DFT results

r2SCAN run on cubic Sr3Cu4Sn4 (I-43m, cubic) finished: mean Bader charge on strontium atoms = 1.33 e, mean Bader charge on copper atoms = -0.28 e, mean Bader charge on tin atoms = -0.72 e
r2SCAN run on tetragonal Mg2Ag6Ga (P4_2/mnm, tetragonal) finished: mean Bader charge on magnesium atoms = 1.58 e, mean Bader charge on silver atoms = -0.53 e, mean Bader charge on gallium atoms = 0.02 e
r2SCAN+rVV10 run on hexagonal Y6MnSb2 (P-62m, hexagonal) finished: mean Bader charge on yttrium atoms = 1.21 e, mean Bader charge on manganese atoms = -2.87 e, mean Bader charge on antimony atoms = -2.19 e
r2SCAN run on cubic BaSr3Ni (Pm-3m, cubic) finished: mean Bader charge on barium atoms = 0.36 e, mean Bader charge on strontium atoms = 0.86 e, mean Bader charge on nickel atoms = -2.83 e
r2SCAN+rVV10 run on orthorhombic AuAlSe2 (Ibam, orthorhombic) finished: mean Bader charge on gold atoms = 0.02 e, mean Bader charge on aluminum atoms = 2.22 e, mean Bader charge on selenium atoms = -1.12 e
r2SCAN+rVV10 run on triclinic C18H16MnN5O4 (P-1, triclinic) finished: mean Bader charge on manganese atoms = 1.81 e, mean Bader charge on carbon atoms = 0.28 e, mean Bader charge on oxygen atoms = -1.16 e, mean Bader charge on nitrogen atoms = -0.67 e, mean Bader charge on hydrogen atoms = 0.07 e
r2SCAN run on tetragonal Ca2PdZn (P4/mmm, tetragonal) finished: mean Bader charge on calcium atoms = 1.31 e, mean Bader charge on palladium atoms = -1.53 e, mean Bader charge on zinc atoms = -1.08 e
r2SCAN run on tetragonal BaAg8In4 (I4/mmm, tetragonal) finished: mean Bader charge on barium atoms = 1.25 e, mean Bader charge on silver atoms = -0.23 e, mean Bader charge on indium atoms = 0.15 e